Calculated properties

Q: What does r2SCAN give for monoclinic BO₆ScSiSr (P2₁/c, monoclinic)?
A: The magnetic moment is 0.00 μB per atom.

Q: What does r2SCAN give for monoclinic Ba₂HfOS₃ (C2/m, monoclinic)?
A: The formation energy is -2.64 eV per atom.

Q: What does r²SCAN+rVV10 give for the (110) surface of Pd2HgPb (Fm-3m)?
A: The workfunction is 4.50 eV.

Q: What does the RPA on the spins' coupling (on r²SCAN+U's orbitals) give for monoclinic Fe₉Mn₃O₁₆ (P2, monoclinic)?
A: The E_AFM − E_FM (RPA) is -241 meV per magnetic atom.

Task: estimate the r2SCAN result for tetragonal Co₂GaZn (I4/mmm, tetragonal).
Answer: formation energy -0.07 eV per atom

Q: What does r2SCAN give for Sr3WP4 (P21/c)?
A: The formation energy is -1.02 eV per atom.

Q: What does r2SCAN give for Zr7N (P63/m) (no spin)?
A: The atomic volume is 20.8 A^3/atom.

Task: estimate the r²SCAN+rVV10 result for Si3BP5 (P1).
Answer: calculated density 2.66 g cm⁻³, E_compound − E_competing phases 96 meV/atom and cohesion energy 4.42 eV per atom